[r2SCAN+rVV10] C8H4O4Sn (C2): average Bader charge of Sn = 1.47 e, average Bader charge of H = 0.08 e, average Bader charge of C = 0.41 e, average Bader charge of O = -1.26 e
[HSE06] BiZnSr2N (#11): theoretical VBM–CBM gap = 0.7 eV